First-principles data

crystal & space group & case & theory & remark & result \\
\hline
cubic Si & Fd-3m, cubic & Sb substituting for Si at the 30° Shockley partial, Burgers vector 1/6⟨112⟩, line along ⟨110⟩, glide plane (111), core structure: glide set, with its core atoms paired along the line, one defect per 15.4 Å of line & r²SCAN & this method missed its lab check & binding energy to the dislocation in charge state +1 (positive = attractive) 0.22 eV \\
cubic Cu & Fm-3m, cubic & Ar solute substituting for Cu at the 60° dislocation with Burgers vector 1/2⟨110⟩, b = 1/2⟨110⟩, ξ ∥ ⟨110⟩, (111) glide plane, defect repeated periodically every 7.6 Å along the line & PBEsol & the same calculation in r2SCAN missed its lab check & E$_{b}$ to the dislocation, positive if attractive 0.76 eV \\
cubic Mo & Im-3m, cubic & Mg substituting for Mo at a ⟨100⟩ edge dislocation, ⟨100⟩(011) slip system, dislocation line along ⟨011⟩, one defect every 8.9 Å along the dislocation & RPBE on PBEsol geometries & the same calculation in r2SCAN missed its lab check in other metals & E$_{b}$ to the dislocation, positive if attractive 0.88 eV \\
cubic Al & Fm-3m, cubic & manganese replacing aluminum at the pure edge (1/2)⟨110⟩ dislocation, b = 1/2⟨110⟩, ξ ∥ ⟨112⟩, (111) glide plane, defect repeated periodically every 9.8 Å along the line & PBEsol & the same calculation in r2SCAN missed its lab check & E$_{b}$ to the dislocation, positive if attractive 0.19 eV \\
hexagonal SiC & P6$_{3}$mc, hexagonal & C_i at the 30° C-core Shockley partial in the basal plane, 4H polytype, Burgers vector 1/3⟨1-100⟩, line along ⟨11-20⟩, glide plane (0001), core structure: glide set, with its core atoms paired along the line, one defect per 12.3 Å of line & HSE06 on r2SCAN geometries & the same calculation in r2SCAN missed its lab check in Si; the core shifts or is rebuilt, so it depends on the defects' spacing & binding energy to the dislocation in charge state 0 (positive = attractive) 4.82 eV; binding energy to the dislocation in charge state +2 (positive = attractive) 4.10 eV; binding energy to the dislocation in charge state +1 (positive = attractive) 4.58 eV \\
cubic GaP & F-43m, cubic & Be_Ga at the perfect screw dislocation, Burgers vector 1/2⟨110⟩, line along ⟨110⟩, core structure: glide set, reconstructed with a double period, one defect per 15.4 Å of line & r²SCAN & this method missed its lab check in Si & binding energy to the dislocation in charge state -1 (positive = attractive) 0.10 eV \\
hexagonal GaN & P6$_{3}$mc, hexagonal & substitutional Ge on the Ga site at a mixed-type threading dislocation with b = a + c, b = 1/3⟨11-23⟩, line direction [0001], slip plane (1-100), lowest-energy core found, one defect every 10.4 Å along the line & HSE06 on r2SCAN geometries & the same calculation in r2SCAN missed its lab check in Si; may not be converged with the cell's size; the clean core glided as it trapped holes & dislocation binding energy for a Fermi level 1 eV above the valence band maximum, positive if attractive 0.72 eV; dislocation binding energy for a Fermi level 2.79 eV above the valence band maximum, positive if attractive 1.40 eV \\
Ni & Fm-3m & interstitial O at the 1/2⟨110⟩ edge dislocation, Burgers vector 1/2⟨110⟩, line along ⟨112⟩, glide plane (111), one defect per 8.7 Å of line & RPBE & the same calculation in r2SCAN missed its lab check & E$_{b}$ to the dislocation, positive if attractive 0.99 eV \\